DFT results

At the r²SCAN level, LaGeS₃ (space group P2₁/c) shows an isochoric specific heat at 298 K of 0.369 J/(g K). At the r2SCAN+rVV10 level, Cs₂CdBr₄ (dicesium cadmium tetrabromide) (space group Pnma) shows an isochoric specific heat at 298 K of 0.246 J/(g K). According to r²SCAN, Li2Si3O7 (space group Pbcm) has an isochoric specific heat at 298 K of 0.877 J/(g K). According to r2SCAN+rVV10, Ba₄OBr₆ (space group P6₃mc) has an isochoric specific heat at 298 K of 0.254 J/(g K). According to r²SCAN, cubic holmia has an isochoric specific heat at 298 K of 0.268 J/(g K). According to r2SCAN+U, Cr₂VMoO₆ (space group R3) has an isochoric specific heat at 298 K of 0.529 J/(g K). According to r2SCAN+rVV10, CaLaAuTe₃ (space group Cmcm) has an isochoric specific heat at 298 K of 0.193 J/(g K). At the r²SCAN level, Mg6CdZnO8 (space group P4/mmm) shows an isochoric specific heat at 298 K of 0.697 J/(g K). According to r²SCAN, Cs₃GeF₇ (space group P4/mbm) has an isochoric specific heat at 298 K of 0.396 J/(g K). At the r²SCAN level, KNiIO₆ (potassium nickel(IV) periodate) (space group P312) shows an isochoric specific heat at 298 K of 0.503 J/(g K). At the r2SCAN+rVV10 level, KTlCl₄ (space group I4₁/a) shows an isochoric specific heat at 298 K of 0.371 J/(g K). At the r2SCAN+U level, YMnTeO₆ (space group C2/c) shows an isochoric specific heat at 298 K of 0.453 J/(g K). According to r2SCAN+U, CaCrF₄ (space group I4/mcm) has an isochoric specific heat at 298 K of 0.763 J/(g K). According to r²SCAN, Eu₂H₃Br (space group P-3m1) has an isochoric specific heat at 298 K of 0.252 J/(g K). At the r2SCAN+U level, Fe₁₀O₁₁ (space group P-1) shows an isochoric specific heat at 298 K of 0.590 J/(g K). According to r2SCAN+rVV10, Mg₄MnSe₅ (space group I-4) has an isochoric specific heat at 298 K of 0.421 J/(g K). At the r2SCAN+rVV10 level, ordered Hg₀.₅Cd₀.₅Te (space group P-4m2) shows an isochoric specific heat at 298 K of 0.172 J/(g K). According to r²SCAN, matlockite-type barium fluoride chloride (space group P4/nmm) has an isochoric specific heat at 298 K of 0.370 J/(g K). According to r2SCAN+rVV10, AsOF₃ (arsenic oxide trifluoride) (space group P1) has an isochoric specific heat at 298 K of 0.620 J/(g K). At the r2SCAN+rVV10 level, KLiThSe3 (space group Cmcm) shows an isochoric specific heat at 298 K of 0.273 J/(g K). At the r²SCAN level, CoCr₂SeS₃ (space group Imm2) shows an isochoric specific heat at 298 K of 0.460 J/(g K). According to r2SCAN+rVV10, FeOCl-type titanium nitride bromide has an isochoric specific heat at 298 K of 0.424 J/(g K). At the r2SCAN+rVV10 level, Mn₂GeSe₄ (space group I-42m) shows an isochoric specific heat at 298 K of 0.330 J/(g K). According to r²SCAN, Ba2Sr(BO3)2 (space group R-3m) has an isochoric specific heat at 298 K of 0.406 J/(g K).